Calculated properties

Compound & Symmetry & Case & Functional & Computed energy gap [eV] \\
\hline
trigonal Hf2SnS4Se2 & P3m1 & - & r2SCAN+rVV10 & 0.87 \\
MgCdSSe & R3m & - & DFT-r2SCAN & 1.76 \\
tetragonal YCo2Si2 & I4/mmm & at 5 GPa & r2SCAN+rVV10 & 0.00 \\
rhombohedral Mg3Hg4Se7 & R3m & R3m order with 43% unlike pairs & DFT-HSE06 & 0.76 \\
NiCdF6 & R-3 & -1% uniaxial strain along [0001] & DFT-HSE06 & 3.86 \\
tetragonal Ag2CoSnS4 & I-4 & +1% biaxial strain in the (001) plane, other dimensions held & HSEsol & 1.77 \\
rhombohedral NaAg2AlCl6 & R3 & +2.4% biaxial strain in the (10-10) plane, other dimensions held & DFT-HSE06 & 4.24 \\
cubic VCu & Pm-3m & on the lattice of VRu & HSE12 & 0.00 \\